Calculated properties

Task: estimate the ωB97M-V//r2SCAN+rVV10 with a CCSD(T) cluster correction result for the ligand transfer F* + HCl → Cl* + HF, which hands Cl to a top Si atom (originally bonded to 3 N and 1 F) on β-Si3N4(0001) with 6.0 F and 6.0 NH per nm² (1.50 nm² cell) (remark: r2SCAN+rVV10 missed its lab check on barriers).
Answer: forward activation barrier starting from the adsorbed reactant 2.41 eV, TS energy relative to separated reactants 2.15 eV, backward barrier from the adsorbed product state 1.71 eV and max_(i<j) (Ej − Ei) along the reaction path, including desorption 2.41 eV

Q: What does r2SCAN on r2SCAN+rVV10 geometries give for an O atom (in HO2; bonded to O, and to Ti of the surface) of reacted O2 (turned into HO2 (with H from the slab, on Ti)) on (111)-oriented TiN with O on every N site of the next growth layer and H attached to one of every three such O atoms (coverage 1.08 per nm²) (remark: an idealized termination; other products may be lower)?
A: The ground-state QTAIM charge of O is -0.51 e, the Bader charge of O with the core hole (hole charge included) is -0.41 e and the Bader electron gain ΔN of the adsorbate in response to core ionization (overestimates the transferred charge) is 0.94.

Task: estimate the HSE06 on r2SCAN geometries result for an O atom (bonded to 2 In and 2 Zn; 2.64 Å from the defect) at an O vacancy holding one H (charge +1; as H on metal; the missing O was bonded to 2 In, 1 Ga and 1 Zn; nearest metals In at 2.1 Å, Zn at 2.2 Å, In at 2.2 Å, Ga at 2.5 Å and Zn at 3.0 Å) in a-In–Ga–Zn–O with cation ratio In:Ga:Zn = 2:1:1 (remark: such values missed their lab check; a learned potential made the glass).
Answer: ¹⁷O quadrupolar coupling constant C_Q -1.28 MHz

Q: What does r2SCAN meta-GGA give for an O atom (bonded to 2 In, 1 Ga and 1 Zn at 2.00 to 2.33 Å) in a-In–Ga–Zn–O with cation ratio In:Ga:Zn = 10:1:1 (defect-free, quenched sample 1) (remark: such values missed their lab check; a learned potential made the glass)?
A: The ¹⁷O quadrupolar coupling constant C_Q is 4.25 MHz and the EFG asymmetry parameter η is 0.09.

Q: What does ωB97M-V/SMD//B3LYP-D4 with no outer waters give for [In(C2O4)3]3- in aqueous media (distorted octahedral, singlet, ligand bound by 6 carboxyl O; ligand, in any protonation state: oxalate)?
A: The IAO charge on In is 1.57 e and the mean intrinsic atomic orbital charge per oxalate ligand is -1.52 e.

Q: What does r2SCAN+rVV10 on r2SCAN geometries give for cleavage through a sheet of Be on Ru sites in the (0001) plane of Ru [P63/mmc] (3.95 Be per nm² or 1 per 4 primitive cells of the plane, neutral cell, cut between atomic planes 2.13 Å apart) (remark: not checked against measurements)?
A: The energy per unit cross-sectional area to cleave into two relaxed surfaces is 5.98 J/m².

Q: What does r2SCAN+rVV10 give for single Zr atom on free-standing ML 1H-MoS2 with an in-plane S divacancy, both vacancies in the top face at adjacent sites (where it lands from above)?
A: The Zr Bader charge is 1.36 e, the local magnetic moment on the Zr atom from Hirshfeld partitioning is 0.00 μ_B, the total spin magnetic moment is 0 μ_B, the minimum Zr–Mo separation is 2.73 Å and the minimum Zr–S separation is 2.81 Å.

Q: What does r2SCAN meta-GGA give for interstitial hydrogen in amorphous indium gallium zinc oxide (In:Ga:Zn = 4:2:3) (charge 0, with H bonded to Zn at 1.72 Å, In at 2.38 Å, and 2.33 Å from the nearest O) (remark: a learned potential made the glass)?
A: The q_Bader(H) is -0.17 e.

Q: What does r2SCAN+rVV10 give for the reaction O-SiH2(NEt2)* → O-SiH2(NHEt)* + CH2=CH2 (alkene elimination; following O-H* + SiH2(NEt2)2 → O-SiH2(NEt2)* + HNEt2; the grafted Si is bonded to one O of the surface) on amorphous SiO2 surface bearing 4.1 OH groups per nm² (1.45 nm² cell) (remark: one patch of a glass that a learned potential made)?
A: The zero-point energy correction to the activation energy is -0.14 eV and the ΔZPE of reaction (to separated products) is -0.13 eV.

Task: estimate the r2SCAN+rVV10 result for an inhibitor layer of butanal (bound by butanal → C4H8O*) on a-Al2O3 with an OH site density of 7.2 sites/nm² (1.11 nm² cell) (remark: this method missed its lab check on layers' densities and losses; one patch of a glass that a learned potential made; the slab has a lower form; this layer may not form).
Answer: reaction energy per newly adsorbed molecule as the surface density rises from 0 to 0.9 molecules/nm² -0.81 eV, reaction energy per newly adsorbed molecule as the surface density rises from 0.9 to 1.8 molecules/nm² -0.89 eV, reaction energy per newly adsorbed molecule as the surface density rises from 1.8 to 2.7 molecules/nm² -0.51 eV, reaction energy per newly adsorbed molecule as the surface density rises from 2.7 to 3.6 molecules/nm² -0.87 eV, reaction energy per newly adsorbed molecule as the surface density rises from 3.6 to 4.5 molecules/nm² -1.09 eV and reaction energy per newly adsorbed molecule as the surface density rises from 4.5 to 5.4 molecules/nm² 0.66 eV

Task: estimate the r2SCAN meta-GGA result for an indium dopant on a boron site (In_B) in c-BP (neutral).
Answer: direction-independent on-site spring constant k of indium 20.1 eV/Å²

Task: estimate the transition-state theory on r2SCAN+rVV10 result for the reaction [C5H4N]* + Hf(MeCp)2Me(OMe) → Me* + [C5H4N]Hf(MeCp)2(OMe)* (Hf(MeCp)2Me(OMe) = methoxo(methyl)bis(methylcyclopentadienyl)hafnium) at a full inhibitor layer of pyridine (bound by pyridine → C5H4N* + ½ H2; 4.7 per nm²) on clean W(110) surface (1.48 nm² cell, gas at 10 Pa) (remark: not checked against measurements; from a constrained structure, not a true saddle; the final products' energy is unknown; with estimated vibrations).
Answer: lg(r_net / s⁻¹) per site, competing pathways excluded, T = 150 °C -43.1, lg(r_net / s⁻¹) per site, competing pathways excluded, T = 250 °C -35.8 and lg(r_net / s⁻¹) per site, competing pathways excluded, T = 350 °C -30.9